orthorhombic LaTeO (space group Cmce), +0.5% isotropic strain within the (001) plane | DFT (PBEsol) | D(E) averaged from about 0.4 eV below to about 0.4 eV above E_F 0.224 states/eV per atom | E_strained − E_unstrained 0.414 meV atom⁻¹ | average in-plane stress (σ_xx + σ_yy)/2 (tensile > 0) 0.620 GPa
trigonal Hf2Zr2S7Se (space group P3m1), uniaxial strain ε = +2% along [0001] | rev-vdW-DF2 | directionally averaged hole effective mass (harmonic mean) 0.295 m_0 | E_strained − E_unstrained 0.809 meV atom⁻¹ | σ (uniaxial, tension positive) 0.668 GPa
orthorhombic Ag2CdSnSSe3 (space group Amm2) | r2SCAN meta-GGA | atomic volume 27 A^3/atom
monoclinic Mg4ZnSeTe4 (space group Cm), +0.75% isotropic strain within the (001) plane | DFT-LDA | calculated smallest direct gap 1.903 eV
monoclinic CsK2Ag3C6 (space group C2/m) | DFT (PBEsol) | m_e* 0.50 m_0
tetragonal Co2CuAl3 (space group P4/mmm), -0.75% isotropic strain within the (100) plane | BEEF-vdW | D(E) averaged from about 0.2 eV below to about 0.2 eV above E_F 0.447 states/eV per atom | E_strained − E_unstrained 1.077 meV atom⁻¹ | average in-plane stress (σ_xx + σ_yy)/2 (tensile > 0) -1.841 GPa
orthorhombic Ru2V2CN3 (space group Cmmm) | r2SCAN meta-GGA | D(E) averaged from about 0.2 eV below to about 0.2 eV above E_F 0.728 states/eV per atom
tetragonal SrCo3O4 (space group P4/mmm) | r2SCAN meta-GGA | volumetric mass density 5.053 g/cm3 | average nearest-neighbor distance 2.043 Å | length of lattice vector a 5.546 Å | c-axis length 3.509 Å | mean distance d_avg of the 4 nearest atoms from the Co site 1.959 Å